Within optB86b-vdW on r2SCAN geometries, Li<sub>Al</sub> in NiAl in Pm-3m, cubic (rich limits from the elemental reference phases or the onset of spontaneous vacancy formation, neglecting secondary compound phases) (remark: not checked against measurements) is found to have a heat of solution of bulk lithium at the Ni-rich limit of -0.37 eV and a heat of solution of bulk lithium at the Al-rich limit of 0.69 eV.